First-principles data

When the second transition state in the aqueous cleavage of the Si-O bond of Si(OH)2F-OSi(OH)3 (a cluster model of SiO2) by F⁻ with NH4⁺ (3 further explicit waters, etchant at 1 mol/L, its parts already together, associative path; at this point: Si-O breaks) is calculated with ωB97M-V/SMD//B3LYP-D4, the WBI of the Si–O bond to the leaving group is 0.11, the IAO partial charge of the central Si is 2.02 e and the IAO atomic charge on the departing O atom is -1.05 e.

We ran r²SCAN+rVV10 on one H2O molecule in H₁₂Si₁₀₈ model of a-Si:H with 10% H (at one cell's bottleneck, in a ring of 10 Si atoms, centred 1.92 Å from the nearest atom of the undisturbed glass, closest contact O to Si 1.86 Å, at the transition state) (remark: a learned potential made the glass; for the intact gas, which may also react with the glass; the gas is partly an ion, which semilocal DFT favours; a lower path may be missing) and found that its guest harm. vib. freq. (7th highest, glass fixed) is 410 cm-1 and its guest harm. vib. freq. (8th highest, glass fixed) is 350 cm-1.